{"formula": "SiH3Cl* on Si-terminated NiSi2(111) precovered by CO* at 7.8 nm⁻²", "case": "lateral cell area: 1.15 nm²", "xc": "optB88-vdW//rev-vdW-DF2", "remark": "the same calculation in rev-vdW-DF2 missed its lab check on clean surfaces; the surface itself rearranges; the layer rearranges into a lower form than its reference; an adsorbed state may be short-lived; the layer has a lower arrangement that the search missed; the layer is metastable", "adsorption energy (negative if bound) [eV]": -0.49, "change in adsorption energy from the clean surface (positive if weaker) [eV]": -0.13}
{"formula": "Ag", "sg": "Fm-3m", "case": "Pd on Ag's site at the coherent twin boundary on (111)", "xc": "PBEsol on rescaled r²SCAN geometries (VASP)", "remark": "not checked against measurements", "segregation energy (on the site nearest the fault plane, negative if bound) [eV]": 0.020, "segregation energy (on the lowest site near the fault, negative if bound) [eV]": 0.010}
{"formula": "fluorinated monoclinic HfO2(-111) surface with 18.3 F atoms per nm²", "case": "one impact of a neutral 25 eV Cl atom, projectile launched perpendicular to the surface, aimed to miss fluorine at height 1.0 Å by 1.14 Å and hafnium at depth 0.5 Å by 1.30 Å, 0 K substrate, negative depths lie above the highest host atom", "xc": "r²SCAN molecular dynamics", "remark": "one trajectory, not a mean", "depth of the projectile (at 0.8 fs) [Å]": -3.99, "depth of the projectile (at 6.2 fs) [Å]": -3.36, "depth of the projectile (at 11.6 fs) [Å]": -2.73, "depth of the projectile (at 17.1 fs) [Å]": -2.10, "depth of the projectile (at 23.3 fs) [Å]": -1.49, "depth of the projectile (at 30.4 fs) [Å]": -0.90}
{"formula": "Si22C22O33H66 model of organosilicate glass (SiCOH) with a methyl-to-silicon ratio of 1", "case": "one NO molecule, static structure, most stable location in one simulation box, center-to-nearest-atom distance in undisturbed glass: 2.64 Å, shortest contact: N···H 2.49 Å", "xc": "r²SCAN+rVV10", "remark": "the glass is a bond-switching model; the search can miss sites where the gas takes an electron or reacts", "harmonic wavenumber of the guest with the glass held still (highest mode) [cm-1]": 1980, "harmonic wavenumber of the guest with the glass held still (2nd highest mode) [cm-1]": 130, "harmonic wavenumber of the guest with the glass held still (3rd highest mode) [cm-1]": 90, "harmonic wavenumber of the guest with the glass held still (4th highest mode) [cm-1]": 70, "harmonic wavenumber of the guest with the glass held still (5th highest mode) [cm-1]": 60, "harmonic wavenumber of the guest with the glass held still (6th highest mode) [cm-1]": 40}
{"formula": "TiN(111) with a complete NH monolayer at the would-be N positions", "case": "surface N atom (bonded to H and 3 Ti, and to Hf of the adsorbate; donating an H bond to F; level with the adsorbate-free surface's top heavy atom; one of 3 alike) beside intact adsorbed HfF4, θ = 1.08 nm⁻²", "xc": "r²SCAN+rVV10", "remark": "an idealized termination", "bond length N-H [Å]": 1.03, "shortest bond length N-Ti [Å]": 2.05, "longest bond length N-Ti [Å]": 2.12, "bond length N-Hf (to the adsorbate) [Å]": 2.36, "hydrogen-bond length from H to its acceptor (donated to F) [Å]": 1.86}
{"formula": "SiO2", "sg": "P41212", "case": "α-cristobalite, uniaxial tension along [100], other stresses relaxed", "xc": "r2SCAN", "strain energy (at 38.8% tensile strain) [meV/atom]": 722.9, "strain energy (at 39.4% tensile strain) [meV/atom]": 743.1, "strain energy (at 40% tensile strain) [meV/atom]": 761.7, "strain energy (at 40.6% tensile strain) [meV/atom]": 779.1, "strain energy (at 41.2% tensile strain) [meV/atom]": 795.7, "strain energy (at 42.5% tensile strain) [meV/atom]": 824.7}
{"formula": "the aqueous cleavage of the Hf-O bond of HfF3-OSi(OH)3 (a cluster model of a silicate of Hf) by H2O2 (keeping its O-O bond)", "case": "3 further explicit waters, etchant at 1 mol/L, a path on which the metal first binds the new group", "xc": "ωB97M-V/SMD//B3LYP-D4", "remark": "this method missed its lab check; B3LYP-D4 and ωB97M-V disagree, so the saddle may be misplaced; the metal has fewer neighbors than in many solids, so may react far more easily than its film; the metal may hold too few waters; ωB97M-V's barriers on metals are below measured ones; forms with a further bridge, which can be much lower, were left out", "gas-phase electronic part of the Gibbs energy barrier at 25 °C [kJ/mol]": 0.9, "continuum solvation part of the Gibbs energy barrier at 25 °C [kJ/mol]": 29.0, "thermal enthalpy part of the Gibbs energy barrier at 25 °C [kJ/mol]": -2.5, "entropic (-TΔS) part of the Gibbs energy barrier at 25 °C [kJ/mol]": 6.8}
{"formula": "4H-SiC", "case": "Au interstitial (Au_i), 4H polytype, charge -1, on the Si site with 4 C at 1.88 to 1.89 Å, atom: C with 3 Si at 1.81 to 1.82 Å and 1 Au at 2.07 Å, 2.1 Å from the defect", "xc": "HSE06 ΔSCF on r²SCAN geometries", "remark": "such values missed their lab check", "core-level C 1s binding-energy shift (relative to the same site in the perfect crystal) [eV]": -1.25, "core-level C 1s binding-energy shift (relative to the mean over C's sites in the perfect crystal) [eV]": -1.28}
{"formula": "surface reaction in which Ru(chd)* splits into Ru(cyclo[CH2CHCHCHCHCH])* and H* on a Ru(10-15) slab", "case": "chd: 1,3-cyclohexadiene", "xc": "harmonic transition-state theory on rev-vdW-DF2", "remark": "this method missed its lab check on barriers; an adsorbate's ring lies on the surface, and has nearly left its metal", "log10 of the backward rate constant in s⁻¹ (300 °C, per site at unit coverages)": 6.3}
{"formula": "amorphous In-Zn oxide (In:Zn = 1:5)", "case": "Zn atom (neighbours O at 1.93, 1.94, 1.96 and 2.08 Å; nearest metal Zn at 2.67 Å; 3.89 Å from the defect) at interstitial H (charge +1; as a hydroxyl; nearest metals Zn at 2.4 Å, Zn at 2.5 Å, Zn at 2.5 Å, Zn at 2.6 Å and Zn at 2.6 Å)", "xc": "r²SCAN ΔSCF", "remark": "not checked against measurements; a learned potential made the glass; includes a lasting rearrangement of the glass; without the cell's charged background, about 0.2 eV higher per unit of positive charge", "core-level Zn 2p binding-energy shift (relative to its element's mean in the defect-free film) [eV]": -0.08}
{"formula": "H-covered Si(001)-2×1 with unrebonded SB steps", "case": "reaction SnH4(g) + H* → SnH3* + H2(g) (exchange with a surface group; the molecule's Sn atom gives one of its own H atoms to the leaving group, and takes the surface's) at a surface Si atom at a step's edge, lateral cell area of 4.73 nm²", "xc": "transition-state theory on ωB97M-V//r²SCAN+rVV10", "remark": "not checked against measurements", "log10 of the rate of crossing the barrier in s⁻¹ (from the gas at 1 Torr, per free site, 400 °C)": -10.3, "log10 of the rate of crossing the barrier in s⁻¹ (from the gas at 1 Torr, per free site, 600 °C)": -6.8, "log10 of the rate of crossing the barrier in s⁻¹ (from the gas at 1 Torr, per free site, 800 °C)": -4.6, "log10 of the rate of crossing the barrier in s⁻¹ (from the gas at 1 Torr, per free site, 1000 °C)": -3.0, "log10 of the rate constant of crossing the barrier in s⁻¹ (from the adsorbed state, 400 °C)": -2.9, "log10 of the rate constant of crossing the barrier in s⁻¹ (from the adsorbed state, 600 °C)": 0.9}
{"formula": "β-Si3N4(0001) with a mixed termination of 6.0 NH2 nm⁻² and 6.0 NH nm⁻²", "case": "etch step (*N)2(*NH)SiH + HCl(g) → (*N)2(*NH)SiCl + H2(g) (HCl replacing H), 1.50 nm² slab model", "xc": "transition-state theory on rev-vdW-DF2//r²SCAN+rVV10", "remark": "r2SCAN+rVV10 missed its lab check on barriers; a higher saddle may lie on the way", "log10 of the rate of crossing the barrier in s⁻¹ (from the gas at 1 Torr, per free site, 250 °C)": -5.2, "log10 of the rate of crossing the barrier in s⁻¹ (from the gas at 1 Torr, per free site, 600 °C)": -1.8}
{"formula": "SiH2Cl2 adsorbed on Si-terminated CoSi2(111) precovered with 5.4 Co per nm²", "case": "1.12 nm² cell", "xc": "rev-vdW-DF2", "remark": "this method missed its lab check on clean surfaces; an adsorbed state may be short-lived; it may split as it lands", "adsorption energy (negative if bound) [eV]": -2.40}
{"formula": "α-Al2O3", "sg": "R-3c", "case": "C on O's site next to Zn on Al's site, charge +2, spin 1/2, about C1 symmetry, nucleus: O with 4 Al at 1.83 to 1.98 Å, 2.53 Å from the atom with the most spin", "xc": "r²SCAN on HSE06 geometries", "quadrupole coupling eQVzz/h of ¹⁷O [MHz]": 2.68, "net spin on the atom (in its Voronoi cell) [electrons]": 0.038}
{"formula": "aqueous conversion of [Te(C4H4O6)(OH)2] (seesaw, singlet, ligand bound by 1 alcohol O and 1 carboxyl O, protonated at alcohol O and carboxyl O) to [Te(C4H4O6)(OH)2(H2O)2] (octahedral, singlet, ligand bound by 1 alcohol O and 1 carboxyl O, protonated at alcohol O and carboxyl O)", "case": "balanced by liquid water; ligand, in any protonation state: L-tartrate", "xc": "PBE0-D3(BJ)/SMD//B3LYP-D4 with no outer waters", "remark": "not checked against measurements", "standard Gibbs energy change at 25 °C [kJ/mol]": 19.0}
{"formula": "ZrSiO4", "sg": "I41/amd", "case": "La replacing Zr neighboring a H interstitial (La_Zr–H_i), charge +1, spin 1/2, about C1 symmetry, nucleus: O with 1 Si at 1.68 Å, 1 Zr at 2.22 Å and 1 La at 2.58 Å, with the most spin", "xc": "DD-PBE0 on HSE06 geometries", "remark": "this charge is never the stable one", "isotropic ¹⁷O hyperfine coupling a [MHz]": -60.3, "axial ¹⁷O hyperfine coupling b (A∥ = a + 2b) [MHz]": -81.7, "quadrupole coupling eQVzz/h of ¹⁷O [MHz]": -8.57, "net spin on the atom (in its Voronoi cell) [electrons]": 0.512}
{"formula": "zircon-type HfSiO4", "case": "Al replacing Si neighboring B replacing Si (AlSi–BSi), most stable geometry for each charge state", "xc": "HSE06", "remark": "the pair may not be bound; not checked against measurements", "lowest principal value of the elastic dipole (positive if it expands the crystal) (charge -2, Fermi level at the valence band top) [eV]": -1.7, "middle principal value of the elastic dipole (positive if it expands the crystal) (charge -2, Fermi level at the valence band top) [eV]": -1.5, "highest principal value of the elastic dipole (positive if it expands the crystal) (charge -2, Fermi level at the valence band top) [eV]": 1.5}
{"formula": "elementary step CCO* → C2* + O* on O-covered Mo(321) with 18.9 preadsorbed O atoms per nm²", "case": "lateral cell area: 1.11 nm²", "xc": "harmonic transition-state theory on optB88-vdW//rev-vdW-DF2", "remark": "the same calculation in rev-vdW-DF2 missed its lab check on clean surfaces' barriers; the surface itself rearranges; the layer rearranges into a lower form than its reference; an adsorbed state may be short-lived; the layer has a lower arrangement that the search missed; the barrier may be too high, as the path starts above the reactants' lowest state; counts from the reactant's rearranged layer; the top may be too high, as its layer is in a higher form than the reactant's; may include a further rebuilding of the surface", "log10 of the forward rate constant in s⁻¹ (200 °C)": -25.1, "log10 of the forward rate constant in s⁻¹ (300 °C)": -18.7, "log10 of the forward rate constant in s⁻¹ (400 °C)": -14.2}
{"formula": "Ge(100)-(2×1), with one H on each dimer atom", "case": "C atom (in CH3; bonded to 3 H, and to Ge of the surface) of reacted GaMe3 (split into C2H6Ga (on Ge) and CH3 (on Ge)), coverage 0.78 per nm²", "xc": "r²SCAN ΔSCF on r²SCAN+rVV10 geometries", "remark": "not checked against measurements; other products may be lower", "core-level C 1s binding-energy shift (relative to C bonded to 3 H and Ga in gaseous GaMe3) [eV]": -0.55, "initial-state part of the C 1s shift (relative to C bonded to 3 H and Ga in gaseous GaMe3) [eV]": 1.50, "final-state (screening) part of the C 1s shift (relative to C bonded to 3 H and Ga in gaseous GaMe3) [eV]": -2.05}
{"formula": "elementary step SiH4* → SiH3* + H* on the Cl-precovered (8.8 per nm²) Si-terminated RhSi(011) surface of MnP type, axes b < a < c", "case": "lateral cell area: 1.58 nm²", "xc": "harmonic transition-state theory on optB88-vdW//rev-vdW-DF2", "remark": "the same calculation in rev-vdW-DF2 missed its lab check on clean surfaces' barriers; the saddle is mainly another motion than the bond's breaking", "log10 of the forward rate constant in s⁻¹ (200 °C)": 6.2, "log10 of the forward rate constant in s⁻¹ (300 °C)": 7.0, "log10 of the forward rate constant in s⁻¹ (400 °C)": 7.5, "log10 of the backward rate constant in s⁻¹ (300 °C, per site at unit coverages)": 2.7}
{"formula": "(100)-oriented tetragonal ZrO2 film (P42/nmc) sandwiched between short-circuited tantalum-terminated TaN(111) electrodes", "case": "thickness 8 cation planes, lattice fixed to that of the polar phase, pseudocubic notation, in-plane fourfold axis along the long axis of the polar phase, rocksalt TaN electrodes matched to the film, abrupt single-domain", "xc": "r²SCAN+rVV10", "remark": "not checked against measurements", "lower principal strain of the electrode to fit the film (positive if tensile) [%]": -2.2, "higher principal strain of the electrode to fit the film (positive if tensile) [%]": -1.9}
{"formula": "thermal ALD of MoSi2 on Si-terminated hexagonal MoSi2(10-11) from Mo(N(CH3)2)4, then SiH2I2", "case": "doses: 10 Pa for 2 s then 100 Pa for 10 s, with 5 s purges", "xc": "a mean-field microkinetic model on RPBE//rev-vdW-DF2 (worse than guessing on published processes)", "remark": "this model missed its lab check; growth from the precursor alone may be false; the model has no sink for the precursor's carbon, so any that stays limits growth; saturation is unsure, as dense layers rebuild the surface; no growth of MoSi2; that may be false, as this functional puts deposition too far uphill", "net Mo growth per cycle (100 °C) [atoms/nm²]": 0.00, "net Si growth per cycle (100 °C) [atoms/nm²]": 0.00, "net Mo growth per cycle (200 °C) [atoms/nm²]": 0.00, "net Si growth per cycle (200 °C) [atoms/nm²]": 0.00, "net Mo growth per cycle (300 °C) [atoms/nm²]": 0.00, "net Si growth per cycle (300 °C) [atoms/nm²]": 0.00}
{"formula": "a-InGaZnO4 cooled at a rate of 3 × 10¹² K/s", "case": "Zn atom (with a share of the trapped electrons; neighbours O at 1.96, 2.07 and 2.16 Å; nearest metal Ga at 2.42 Å; 1.78 Å from the defect) at an O vacancy with one H 2.2 Å away (charge -1; as H on metal; the missing O was bonded to 1 In, 1 Ga and 2 Zn; the metals nearest to the vacant site are Ga at 1.7 Å, Zn at 1.8 Å, Zn at 2.3 Å, In at 2.4 Å and Zn at 2.9 Å)", "xc": "r2SCAN", "remark": "a learned potential made the glass; metals trap two of the electrons, and in HSE06 such forms are almost never as stable as charge +1", "gain of s electrons in the atom's sphere (relative to the same atom without the defect)": 0.08}
{"formula": "SiH3CH3(ads) → SiH2CH3(ads) + H(ads) over EtCp-precovered (1.9 per nm²) Co/Si-terminated CoSi(100)", "case": "lateral cell area: 1.56 nm²", "xc": "harmonic transition-state theory on optB88-vdW//rev-vdW-DF2", "remark": "the same calculation in rev-vdW-DF2 missed its lab check on clean surfaces' barriers; it may split as it lands", "log10 of the forward rate constant in s⁻¹ (200 °C)": 11.3, "log10 of the forward rate constant in s⁻¹ (300 °C)": 11.6, "log10 of the forward rate constant in s⁻¹ (400 °C)": 11.8}
{"formula": "amorphous In-Ga-Zn-O (In:Ga:Zn = 3:1:1)", "case": "O atom (neighbours Ga at 1.87 Å (which has 4 O), In at 2.19 Å (5 O), In at 2.26 Å (3 O), In at 2.29 Å (6 O); 2.47 Å from the defect) at an O vacancy with one H 2.7 Å away (charge -1; as H on metal; the missing O was bonded to 2 In and 1 Ga; the metals nearest to the vacant site are In at 1.5 Å, Ga at 1.7 Å, In at 2.9 Å, Zn at 3.2 Å and In at 3.3 Å)", "xc": "r2SCAN", "remark": "such values missed their lab check; a learned potential made the glass; metals trap two of the electrons, and in HSE06 such forms are almost never as stable as charge +1; includes a lasting rearrangement of the glass", "quadrupole coupling C_Q of ¹⁷O [MHz]": 2.60, "field-gradient asymmetry η": 0.37}
{"formula": "gaseous WO", "case": "name: tungsten monoxide", "xc": "binary-encounter-Bethe (BEB) theory on G0W0 levels//ωB97X-D3(BJ)", "remark": "not checked against measurements; a ground state's spin is unsure", "electron-impact ionization rate coefficient (Maxwellian electrons, kT = 2 eV) [m³/s]": 8e-16, "electron-impact ionization rate coefficient (Maxwellian electrons, kT = 3 eV) [m³/s]": 4.3e-15, "electron-impact ionization rate coefficient (Maxwellian electrons, kT = 5 eV) [m³/s]": 1.9e-14, "electron-impact ionization rate coefficient (Maxwellian electrons, kT = 10 eV) [m³/s]": 7.3e-14}
{"formula": "amorphous In-Ga-Zn-O (In:Ga:Zn = 3:2:1)", "case": "102 O atoms, quenched, defect-free, sample ID 3", "xc": "r2SCAN", "remark": "not checked against measurements; a learned potential made the glass", "mean initial-state O 1s binding-energy shift (of the 20 bonded to 2 In and 1 Ga, relative to the mean of all) [eV]": -0.13, "mean initial-state O 1s binding-energy shift (of the 10 bonded to 2 In and 2 Ga, relative to the mean of all) [eV]": 0.41, "mean initial-state O 1s binding-energy shift (of the 12 bonded to 2 In, 1 Ga and 1 Zn, relative to the mean of all) [eV]": -0.05, "mean initial-state O 1s binding-energy shift (of the 3 bonded to 2 In and 1 Zn, relative to the mean of all) [eV]": -0.20, "mean initial-state O 1s binding-energy shift (of the 5 bonded to 3 In, relative to the mean of all) [eV]": -0.31, "mean initial-state O 1s binding-energy shift (of the 9 bonded to 3 In and 1 Ga, relative to the mean of all) [eV]": 0.03}
{"formula": "TiSi2", "sg": "Cmcm", "case": "Ru migration by the vacancy mechanism, on Ti's site, paired with a vacancy of Ti, axes a < c < b", "xc": "PBEsol on r²SCAN geometries", "remark": "the same calculation in r2SCAN missed its lab check; an upper bound", "activation energy of diffusion at a fixed vacancy concentration [eV]": 4.36}
{"formula": "H-transfer step from adsorbed CF3CHO to the Ir(100) surface, CF3CHO* → CF3CO* + H*", "xc": "harmonic transition-state theory on rev-vdW-DF2", "remark": "this method missed its lab check on barriers; no saddle was found on the path", "log10 of the backward rate constant in s⁻¹ (300 °C, per site at unit coverages)": 4.8, "log10 of the reaction probability per collision from the gas (300 °C)": 0.0}
{"formula": "amorphous In-Ga mixed oxide with a molar In-to-Ga ratio of 1:2", "case": "In atom (bonded to 5 O; to 6 O without the defect; 2.72 Å from the defect) at interstitial H (charge -1; as H on metal; nearest metals In at 1.8 Å, Ga at 1.9 Å, Ga at 2.6 Å, In at 2.7 Å and Ga at 3.2 Å)", "xc": "r2SCAN", "remark": "such values missed their lab check, which had only other elements; a learned potential made the glass; usually not the lowest form at this charge", "quadrupole coupling C_Q of ¹¹⁵In [MHz]": 261, "field-gradient asymmetry η": 0.60}
{"formula": "a single W adatom on Cu(100) under 3% of biaxial compression", "xc": "transition-state theory on RPBE with r²SCAN+rVV10's prefactor", "remark": "not checked against measurements; the adatom is metastable, as it's lower once it enters or rearranges the surface; functionals disagree on its spin; the prefactor is assumed, and may be tenfold off", "rate per path of exchange with a surface atom (25 °C) [s⁻¹]": 1800, "rate per path of exchange with a surface atom (100 °C) [s⁻¹]": 120000, "rate per path of exchange with a surface atom (250 °C) [s⁻¹]": 1.5e+07, "rate per path of exchange with a surface atom (400 °C) [s⁻¹]": 2.1e+08}
{"formula": "amorphous Al2O3 on monolayer MoS2", "case": "added F atom (bonded to 2 Al at 1.77 to 2.04 Å with an angle of 126°; 2.0 Å into the amorphous Al2O3 from the interface) at an O dangling bond (backed by two Al) with F in place of the O (charge 0; 2.0 Å into the amorphous Al2O3 from the interface) in a stack", "xc": "HSE06 on HSE06+D3(BJ) geometries", "remark": "one small model of the interface", "intrinsic-atomic-orbital (IAO) charge of F (ground state) [e]": -0.52}